{"compound": "GaAs (gallium monoarsenide)", "system": "Ga–N defect pair (Ga_{As}–N_{As}), charge 0, Cs symmetry, local vibrational mode: the 2nd highest of 3", "method": "RPBE at r2SCAN's lattice", "remark": "the ground state's spin is unsure; another spin is lower in r2SCAN", "harmonic vibrational frequency (64-site supercell, single k-point) [cm-1]": 444}